Calculated properties

r2SCAN+rVV10 predicts that the band of the Si-O stretch of OH bonded to Si (mixed with the motion of the slab's own bonds; 3 modes per cell) at the reacting site after the step Hf-O-H* + ZnEt2 → Hf-O-ZnEt* + C2H6 (earlier: HfCl4 binds at O-H and loses Cl as HCl, then H2O replaces the grafted group's Cl with OH, releasing HCl (three times)) on α-cristobalite SiO2(101) with 4.9 single silanols per nm² (1.6 nm² cell) (remark: such values missed their lab check in r2SCAN+rVV10; the product may have lower forms) has a harmonic vibrational frequency (intensity-weighted average) of 946 1/cm and a harmonic wavenumber ν̃ of the deuterated analogue (D instead of H) of 946 1/cm.